According to r²SCAN-D4//ωB97X-D3(BJ), vapor-phase FeBr2(CO)4 splitting into neutral FeBr2(CO)3 and CO fragments (remark: not checked against measurements; a ground state's spin is unsure) has an energy required to break the bond at T = 0 K of 1.89 eV.
At the r²SCAN+rVV10 level, a C atom (in C2H5S; bonded to 3 H and C) of reacted EtSH (split into C2H5S (on Si) and H (on Si)) on clean NiSi(010) slab (Miller indices referred to the Pnma cell with b shortest) (coverage 0.89 per nm²) (remark: the thin slab distorts; the surface is metastable, as it has a lower form; other products may be lower) shows a bond length d(C-H) of 1.09 Å, a d(C–C) of 1.51 Å and a height relative to the topmost heavy atom of the surface before adsorption of 3.5 Å.
At the transition-state theory with Eckart tunneling on PW6B95-D3(BJ)//ωB97X-D3(BJ) level, the protonolysis reaction AlCl3(g) + HI(g) → AlCl2I(g) + HCl(g) (remark: the same calculation in ωB97M-V missed its lab check on rates) shows a base-10 logarithm of the limiting high-pressure rate constant k_∞ in cm³ molecule⁻¹ s⁻¹ at 100 °C of -12.4, a base-10 logarithm of the limiting high-pressure rate constant k_∞ in cm³ molecule⁻¹ s⁻¹ at 200 °C of -12.5, a base-10 logarithm of the limiting high-pressure rate constant k_∞ in cm³ molecule⁻¹ s⁻¹ at 300 °C of -12.6 and a base-10 logarithm of the limiting high-pressure rate constant k_∞ in cm³ molecule⁻¹ s⁻¹ at 400 °C of -12.6.
At the RPBE//r²SCAN+rVV10 level, the reaction Ru(PhEt)(Et-chd) → C16H21Ru* + H* (by C-H scission; Ru(PhEt)(Et-chd) = (1-ethyl-1,4-cyclohexadiene)(ethylbenzene)ruthenium) on pristine W(110) (1.13 nm² cell) (remark: not checked against measurements) shows a reaction energy from the separated reactants to the adsorbed products of -1.67 eV.
According to HSE06 on r²SCAN geometries, an O atom (bonded to 1 In, 1 Ga and 2 Zn at 1.84 to 2.16 Å) in amorphous InGaZnO4 of low density (5.53 g/cm³) (defect-free, quenched sample 6) (remark: such values missed their lab check; a learned potential made the glass) has a ¹⁷O QCC (C_Q) of -3.76 MHz.
According to RPBE//rev-vdW-DF2, the reaction Ni(iPr-dad)2(g) + Si2H6(g) → NiSi2(s) + iPr-dad(g) + CH3CHCH2(g) + CH2CCH2(g) + 2 HCN(g) + 5 H2(g) (iPr-dad: 1,4-diisopropyl-1,4-diazabutadiene) (remark: this method missed its lab check, putting depositions too far uphill) has a reaction energy (electronic) of 3.30 eV, a thermodynamic driving force as ΔG of reaction at 200 °C, each gas at 1 bar of -3.24 eV, a thermodynamic driving force as ΔG of reaction at 300 °C, each gas at 1 bar of -4.41 eV and a thermodynamic driving force as ΔG of reaction at 400 °C, each gas at 1 bar of -5.58 eV.
According to vdW-DF2, Hf(NMe2)4/Al(111) (coverage 0.91 per nm², intact) (remark: the same calculation in r2SCAN+rVV10 missed its lab check; may include a relaxation of the slab itself) has an adsorption energy E_ads (negative = exothermic) of -1.10 eV.
At the DFT-HSE06 level, H_i-N_O in β-gallium oxide (C2/m, no. 12) (in its lowest form at each charge) (remark: not checked against measurements) shows a relaxation volume ΔV_rel of the 0 charge state of 3.1 Å³, a dE_f/dε for biaxial strain in the (001) plane, tension positive, q = 0 of -32 meV/% and a strain derivative of the defect formation energy under uniaxial tension along [100], charge state 0 of 5 meV/%.